| compound | space group | system | theory | remark | Eb(solute–vacancy), with Eb > 0 for attraction [eV] |
|---|---|---|---|---|---|
| TaSi2 | P6222 | Ir migration by the vacancy mechanism, on Si's site, paired with a vacancy of Si | optB86b-vdW on r²SCAN geometries | not checked against measurements | 0.30 |
| VN | P-6m2 | Au migration by the vacancy mechanism, on V's site, paired with a vacancy of V | RPBE on r²SCAN geometries | not checked against measurements; a structure wasn't relaxed in its final electronic state | 0.79 |
| RuSi | Pm-3m | vacancy-assisted iridium migration, replacing ruthenium, with a ruthenium-site vacancy as its partner | r²SCAN | not checked against measurements | 0.26 |
| PtAl2 | Fm-3m | vacancy-assisted niobium migration, replacing aluminum, with an aluminum-site vacancy as its partner | PBEsol on r²SCAN geometries | not checked against measurements | 0.12 |
| RhSi | Pnma | Cu migration by the vacancy mechanism, on Si's site, paired with a vacancy of Si, axes b < a < c | RPBE on r²SCAN geometries | not checked against measurements | 0.19 |
| TiSi2 | Fddd | vacancy-assisted osmium migration, replacing titanium, with a titanium-site vacancy as its partner, axes labelled in order of increasing length a, b, c | RPBE on r²SCAN geometries | not checked against measurements | 0.37 |
| HfC | Fm-3m | vacancy-assisted tin migration, replacing carbon, with a carbon-site vacancy as its partner | PBEsol on r²SCAN geometries | not checked against measurements | 0.18 |
| NbC | Fm-3m | vacancy-assisted osmium migration, replacing niobium, with a niobium-site vacancy as its partner | r²SCAN | not checked against measurements | 0.31 |
| WC | P-6m2 | Bi migration by the vacancy mechanism, on C's site, paired with a vacancy of C | optB86b-vdW on r²SCAN geometries | not checked against measurements | 0.33 |
| RuAl | Pm-3m | vacancy-assisted osmium migration, replacing aluminum, with an aluminum-site vacancy as its partner | RPBE on r²SCAN geometries | not checked against measurements; the vacancy wasn't relaxed in its final electronic state; in the lowest pair an atom of Ru has filled the Al vacancy and left its own site empty | 0.68 |
| NbAl3 | I4/mmm | Hf migration by the vacancy mechanism, on Al's site, paired with a vacancy of Al | RPBE on r²SCAN geometries | not checked against measurements | 0.19 |
| TaC | Fm-3m | Ir migration by the vacancy mechanism, on Ta's site, paired with a vacancy of Ta | RPBE on r²SCAN geometries | not checked against measurements | 0.39 |
| NbN | P-6m2 | vacancy-assisted zirconium migration, replacing niobium, with a niobium-site vacancy as its partner | optB86b-vdW on r²SCAN geometries | not checked against measurements | 0.35 |
| Ta2N | P-31m | vacancy-assisted potassium migration, replacing tantalum, with a tantalum-site vacancy as its partner | PBEsol on r²SCAN geometries | not checked against measurements | 1.49 |
| MoSi2 | I4/mmm | vacancy-assisted scandium migration, replacing molybdenum, with a molybdenum-site vacancy as its partner | RPBE on r²SCAN geometries | not checked against measurements; may not be converged with the cell's size | 0.16 |
| Ti2AlN | P63/mmc | vacancy-assisted osmium migration, replacing aluminum, with an aluminum-site vacancy as its partner | PBEsol on r²SCAN geometries | not checked against measurements | 0.04 |
| MoC | P-6m2 | vacancy-assisted silicon migration, replacing carbon, with a carbon-site vacancy as its partner | r²SCAN | not checked against measurements | 0.19 |
| MoP | P-6m2 | Ir migration by the vacancy mechanism, on P's site, paired with a vacancy of P | RPBE on r²SCAN geometries | not checked against measurements; the host rearranges differently round the pair and the lone vacancy | 0.48 |
| Mo3Al | Pm-3n | Ru migration by the vacancy mechanism, on Mo's site, paired with a vacancy of Mo | r²SCAN | not checked against measurements | 0.36 |
| TiC | Fm-3m | vacancy-assisted indium migration, replacing carbon, with a carbon-site vacancy as its partner | PBEsol on r²SCAN geometries | not checked against measurements | 0.12 |
| TiAlN2 | I41/amd | vacancy-assisted iron migration, ordered compound, not a random alloy, X_N–V_N pair (X = migrating atom) | RPBE on r²SCAN geometries | not checked against measurements | 0.98 |
| IrAl | Pm-3m | Ti migration by the vacancy mechanism, on Al's site, paired with a vacancy of Al | optB86b-vdW on r²SCAN geometries | not checked against measurements | 0.06 |
| MoN | Pnma | Ca migration by the vacancy mechanism, on Mo's site, paired with a vacancy of Mo, axes b < c < a | optB86b-vdW on r²SCAN geometries | not checked against measurements; the perfect host can distort, which makes this less sure; a structure wasn't relaxed in its final electronic state | 0.55 |
| ScAl | Pm-3m | vacancy-assisted vanadium migration, replacing aluminum, with an aluminum-site vacancy as its partner | optB86b-vdW on r²SCAN geometries | not checked against measurements | -0.09 |